Within r2SCAN meta-GGA, cubic TiMnPtTl in F-43m (remark: doubtful) is found to have a density of states within about 0.2 eV of the Fermi energy of 1.092 states/eV per atom, an avg. Fermi velocity v_F of 2.817 10⁵ m/s, a degree of spin polarisation around E_F of -59.06 % and a largest single-site spin moment (m_max) of 3.712 μB.
Within HSE06 hybrid DFT, orthorhombic W5Co in Cmmm is found to have a density of states within about 0.2 eV of the Fermi energy of 0.379 states/eV per atom, a degree of spin polarisation around E_F of 18.91 % and a largest single-site spin moment (m_max) of 2.075 μB.
Within MS0, cubic lanthanum bismuthide (LaBi) in Pm-3m is found to have a density of states within about 0.2 eV of the Fermi energy of 0.776 states/eV per atom and an avg. Fermi velocity v_F of 3.815 10⁵ m/s.
Within r²SCAN+rVV10, monoclinic VPtSe4 in C2/m is found to have a density of states within about 0.2 eV of the Fermi energy of 0.420 states/eV per atom, a degree of spin polarisation around E_F of 59.33 % and a largest single-site spin moment (m_max) of 1.535 μB.
InB4P3As2 in R3m was studied in rev-vdW-DF2, where its density of states within about 0.2 eV of the Fermi energy equals 0.188 states/eV per atom.
Within DFT (PBEsol), tetragonal Y2Ni3InGe4 in P-4m2 (remark: doubtful) is found to have a density of states within about 0.2 eV of the Fermi energy of 0.332 states/eV per atom.
Ca3RuO6 in C2/m (on the lattice of Ba3RuO6) was studied in DFT (PBEsol) (remark: doubtful: a control may not isolate what it is meant to, or may not be quite as described), where its density of states within about 0.2 eV of the Fermi energy equals 0.456 states/eV per atom.
Within r2SCAN meta-GGA, orthorhombic Ti3InO in Cmcm (at 9 GPa) is found to have a density of states within about 0.2 eV of the Fermi energy of 0.528 states/eV per atom.
Within r2SCAN meta-GGA, V2Rh in I4/mmm is found to have a density of states within about 0.2 eV of the Fermi energy of 1.439 states/eV per atom and an avg. Fermi velocity v_F of 2.833 10⁵ m/s.
Within MS-B86bl, Ru3Ni in P4/mmm is found to have a density of states within about 0.2 eV of the Fermi energy of 1.297 states/eV per atom and an avg. Fermi velocity v_F of 3.951 10⁵ m/s.
tetragonal CaZr2Pt3 in P4/mmm was studied in vdW-DF2, where its density of states within about 0.2 eV of the Fermi energy equals 0.800 states/eV per atom.
Within optPBE-vdW, orthorhombic PtCo3Al in Imm2 (on the lattice of PtCu3Al) is found to have a density of states within about 0.2 eV of the Fermi energy of 0.984 states/eV per atom, a degree of spin polarisation around E_F of -62.99 % and a largest single-site spin moment (m_max) of 1.757 μB.
RuPt2NiAl4 in Cmmm (-2% biaxial strain in the (010) plane) was studied in DFT-LDA, where its density of states within about 0.2 eV of the Fermi energy equals 0.282 states/eV per atom.
Within DFT (PBEsol), tetragonal SrTiNiAs2 in I-4m2 (on the lattice of SrVNiAs2) is found to have a density of states within about 0.2 eV of the Fermi energy of 0.221 states/eV per atom.
Within DFT (PBEsol), tetragonal YSc2P3 in I4/mmm is found to have a density of states within about 0.2 eV of the Fermi energy of 0.129 states/eV per atom, a G_H of 63.28 GPa, a modulus of elasticity (Hill average) of 156.2 GPa, a C11 of 176.5 GPa, a C12 of 83.58 GPa and a C13 of 32.03 GPa.
tetragonal Ag2InSbSe4 in I-4m2 (-0.5% biaxial strain in the (001) plane) was studied in r2SCAN meta-GGA, where its density of states within about 0.2 eV of the Fermi energy equals 0.228 states/eV per atom, its strain energy equals 0.534 meV per atom and its mean in-plane stress σ_∥ (positive = tensile) equals -0.729 GPa.
cubic K2ScRuO6 in Fm-3m was studied in DFT (PBEsol), where its density of states within about 0.2 eV of the Fermi energy equals 0.355 states/eV per atom, its G_H equals 85.36 GPa, its modulus of elasticity (Hill average) equals 213.8 GPa, its C11 equals 298.9 GPa, its C12 equals 66.18 GPa and its C44 equals 69.26 GPa.
Within rev-vdW-DF2, trigonal HfTiVS6 in P312 is found to have a density of states within about 0.2 eV of the Fermi energy of 0.508 states/eV per atom, a degree of spin polarisation around E_F of 83.78 % and a largest single-site spin moment (m_max) of 0.938 μB.
Within r2SCAN meta-GGA, hexagonal AgSn in P6_3/mmc is found to have a density of states within about 0.2 eV of the Fermi energy of 0.352 states/eV per atom, an avg. Fermi velocity v_F of 11.89 10⁵ m/s and a ΔE relative to the CsCl-type structure of -115.2 meV per atom.
Within DFT (PBEsol), tetragonal Zr2MnFeIr2Al2 in P-4m2 is found to have a density of states within about 0.2 eV of the Fermi energy of 0.673 states/eV per atom, a degree of spin polarisation around E_F of -78.74 %, a largest single-site spin moment (m_max) of 0.995 μB, an E_MCA (positive: easy axis, negative: easy plane) of -0.049 meV per atom, a uniaxial magnetocrystalline anisotropy constant K_u (positive for easy axis) of -0.532 MJ/m³ and an orbital magnetic moment of the most magnetic element of 0.057 μB.
Hf3PN in Cmcm was studied in optPBE-vdW, where its density of states within about 0.2 eV of the Fermi energy equals 0.301 states/eV per atom.
Within vdW-DF-cx, orthorhombic MgTiAg4 in Cmmm (-0.75% uniaxial strain along [100]) is found to have a density of states within about 0.2 eV of the Fermi energy of 0.485 states/eV per atom.
Within HSE06 hybrid DFT, tetragonal HfTiSi in P4/nmm is found to have a density of states within about 0.2 eV of the Fermi energy of 0.566 states/eV per atom.
InGeP in P63mc (on the lattice of NaGeP) was studied in r2SCAN meta-GGA, where its density of states within about 0.2 eV of the Fermi energy equals 0.366 states/eV per atom.
tetragonal Ru8Ga in I4/mmm was studied in r2SCAN meta-GGA, where its density of states within about 0.2 eV of the Fermi energy equals 0.781 states/eV per atom.
Within LDA (VWN), V3Al in Pm-3n (+1.5% biaxial strain in the (001) plane) is found to have a density of states within about 0.2 eV of the Fermi energy of 1.676 states/eV per atom.
Within vdW-DF3-opt1, fcc palladium (+1.5% biaxial strain in the (111) plane) is found to have a density of states within about 0.2 eV of the Fermi energy of 2.278 states/eV per atom and an avg. Fermi velocity v_F of 2.849 10⁵ m/s.
Within r2SCAN meta-GGA, hexagonal CrPdP in P-62m (spins parallel) is found to have a density of states within about 0.2 eV of the Fermi energy of 0.214 states/eV per atom, a degree of spin polarisation around E_F of -5.16 % and a largest single-site spin moment (m_max) of 3.229 μB.
monoclinic hafnium triselenide (HfSe3) in P2_1/m (-2% biaxial strain in the (001) plane) was studied in rev-vdW-DF2, where its density of states within about 0.2 eV of the Fermi energy equals 0.204 states/eV per atom, its strain energy equals 7.503 meV per atom and its mean in-plane stress σ_∥ (positive = tensile) equals -2.421 GPa.
quaternary Heusler MnFeCoGa (+1.5% biaxial strain in the (001) plane) was studied in PBEsol+SOC, where its density of states within about 0.2 eV of the Fermi energy equals 0.949 states/eV per atom, its largest single-site spin moment (m_max) equals 2.659 μB and its largest magnitude of the atomic orbital moment μ_L equals 0.034 μB.
Within HSE06 hybrid DFT, tetragonal gadolinium ditelluride (GdTe2) in P4/nmm (+2% uniaxial strain along [001]) (remark: doubtful) is found to have a density of states within about 0.2 eV of the Fermi energy of 0.145 states/eV per atom.
Within WC, hexagonal LaLuNi4Ga2 in P-6m2 is found to have a density of states within about 0.2 eV of the Fermi energy of 0.578 states/eV per atom.